Simulation summary

When a V_Al^0 center (site 3 of 5) in GaAl5P6 in P3m1, No. 156 (supercell size: 36 atoms, reference: pure elements) is calculated with PET-OMat-S (machine-learned potential), the formation energy is 4.9 eV.
When a Si_Ge^0 center in GeSi5 in I-4m2, No. 119 (30-site supercell, μ_Si at the Si-rich limit) is calculated with MS2 (remark: doubtful: it includes the strain energy of another functional's geometry), the formation energy is 0.0 eV.
When a neutral B interstitial in alpha-B in R-3m (48-atom cell, from the pure elements) is calculated with rev-vdW-DF2 (remark: doubtful: it includes the strain energy of another functional's geometry), the formation energy is 4.9 eV.
When a neutral S vacancy in Mg4SSe2Te in Cm (32-atom cell, from the pure elements) is calculated with r²SCAN, the formation energy is 4.8 eV.
When a neutral Se-on-S antisite (site 3 of 3) in Pb6S5Se in P2/m (24-atom cell, from the pure elements) is calculated with optB86b-vdW (remark: doubtful: it includes the strain energy of another functional's geometry), the formation energy is 0.2 eV.
When a Sb_Al^0 center (site 1 of 4) in GaAl4As3Sb2 in Cm, No. 8 (supercell size: 30 atoms, reference: pure elements) is calculated with PBE (remark: doubtful), the formation energy is 2.1 eV.
When a V_N^0 center (site 8 of 8) in SnGe3Si2N8 in Pm, No. 6 (supercell size: 28 atoms, reference: pure elements) is calculated with LDA (remark: doubtful: it includes the strain energy of another functional's geometry), the formation energy is 2.7 eV.
We ran r²SCAN on a Sb_As^0 center in Al4AsSb3 in I-42m, No. 121 (supercell size: 32 atoms, reference: pure elements) and found that its formation energy is 0.7 eV.
When a H_i^0 center in NbWSe4 in P-6m2, No. 187 (supercell size: 24 atoms, reference: pure elements) is calculated with LDA (remark: doubtful: it includes the strain energy of another functional's geometry), the formation energy is -1.0 eV.
When a Se_Pb^0 center (site 2 of 6) in Pb6SSe3Te2 in Pm, No. 6 (supercell size: 24 atoms, reference: pure elements) is calculated with SevenNet-0 (machine-learned potential), the formation energy is 1.4 eV.
When a Vac_Si^0 center in V2HfSi in Fm-3m, No. 225 (supercell size: 32 atoms, reference: pure elements) is calculated with PBEsol (remark: doubtful), the formation energy is 5.2 eV.
When a V_Ni^0 center (next to 4 Fe, 4 Ni and 4 Pt) in Fe2Pt3Ni3 in P-4m2, No. 115 (supercell size: 32 atoms, reference: pure elements) is calculated with SevenNet-l3i5 (machine-learned potential), the formation energy is 1.5 eV.
When a La_i^0 center in hexagonal La2O3 (30-site supercell, μ_La at the La-rich limit) is calculated with LDA (remark: doubtful: it includes the strain energy of another functional's geometry), the formation energy is 4.2 eV.
We ran r2SCAN+D4 on a V_Se^0 center in β-InSe in P6_3/mmc, No. 194 (32-atom supercell at -4.5% equibiaxial strain parallel to (0001), In-rich growth conditions) (remark: doubtful: it includes the strain energy of another functional's geometry) and found that its formation energy is 0.9 eV.
When a V_Te^0 center in BiAgSeTe in R3m, No. 160 (supercell size: 28 atoms, reference: pure elements) is calculated with PBE, the formation energy is 1.2 eV.
We ran r2SCAN+D3(BJ) on a Te_S^0 center (site 1 of 3) in Sb2STe2 in P1, No. 1 (supercell size: 30 atoms, reference: pure elements) (remark: doubtful: it includes the strain energy of another functional's geometry) and found that its formation energy is 0.3 eV.
When a neutral O vacancy (site 2 of 3) in Mg5ZnO6 in P31m (36-atom cell, from the pure elements) is calculated with PBEsol, the formation energy is 6.2 eV.
When a Zn_i^0 center in CdZnO2 in R3m, No. 160 (supercell size: 28 atoms, reference: pure elements) is calculated with r²SCAN, the formation energy is 1.1 eV.
We ran PET-OMat-S (machine-learned potential) on a neutral Ni interstitial in Ti6Ni16Ge7 in Fm-3m (29-atom cell, from the pure elements) and found that its formation energy is -0.3 eV.
We ran SCAN on a neutral Pb vacancy (site 3 of 3) in Pb5S3Se2 in C2/m (30-atom cell, from the pure elements) (remark: doubtful: it includes the strain energy of another functional's geometry) and found that its formation energy is 2.5 eV.
We ran PET-OMat-S (machine-learned potential) on a neutral C vacancy in Si2CGe in P-4m2 (under -1% of biaxial strain in the (001) plane (on the ordered crystal's own axes), 32-atom cell, from the pure elements) and found that its formation energy is 0.4 eV.
We ran PBE+D3(BJ) on a V_Se^0 center (next to 3 Ta) in TaMoSe4 in P-6m2, No. 187 (supercell size: 24 atoms, reference: pure elements) and found that its formation energy is 2.9 eV.
When a Ge_Si^0 center in IrCoGeSi in P2_1, No. 4 (supercell size: 32 atoms, reference: pure elements) is calculated with PBEsol, the formation energy is 0.8 eV.
We ran r²SCAN on a Mg_i^0 center in MgCd4ZnSe6 in Cm, No. 8 (supercell size: 36 atoms, reference: pure elements) and found that its formation energy is 0.5 eV.
We ran PBEsol on an O_i^0 center in face-centered cubic La (supercell size: 36 atoms, reference: pure elements) and found that its formation energy is -5.5 eV.
When a neutral F interstitial in Ga5AlP3As3 in Pm (24-atom cell, from the pure elements) is calculated with PBE (remark: doubtful: it includes the strain energy of another functional's geometry), the formation energy is -2.1 eV.
We ran PBE on an O_i^0 center in W2S3Se in P3m1, No. 156 (supercell size: 36 atoms, reference: pure elements) (remark: doubtful: it includes the strain energy of another functional's geometry) and found that its formation energy is 1.2 eV.
When a V_Te^0 center in Ga2TeSe in P6_3mc, No. 186 (supercell size: 32 atoms, reference: pure elements) is calculated with rev-vdW-DF2, the formation energy is 2.1 eV.
We ran r2SCAN+D4 on a V_N^0 center (site 1 of 2) in β-Si3N4 (28-site supercell, μ_N at the N-rich limit) (remark: doubtful: it includes the strain energy of another functional's geometry) and found that its formation energy is 6.2 eV.
We ran PBE on an In_Ga^0 center in In2GaP3 in P3m1, No. 156 (supercell size: 24 atoms, reference: pure elements) (remark: doubtful: it includes the strain energy of another functional's geometry) and found that its formation energy is 0.3 eV.
When a V_Se^0 center in Mo2S2SeTe in P3m1, No. 156 (supercell size: 24 atoms, reference: pure elements) is calculated with SevenNet-0 (machine-learned potential) (remark: doubtful: it includes the strain energy of another functional's geometry), the formation energy is 2.6 eV.
We ran rSCAN on a Pd_Pt^0 center in L12 Pd3Pt in Pm-3m, No. 221 (32-site supercell, μ_Pd at the Pd-rich limit) (remark: doubtful: it includes the strain energy of another functional's geometry) and found that its formation energy is 0.0 eV.